* orthorhombic Li₇Sr₂CuN₄ (lithium strontium copper nitride) (Imm2, no. 44): DD-r2SCANH with spin-orbit coupling calculated electronic band gap 1.59 eV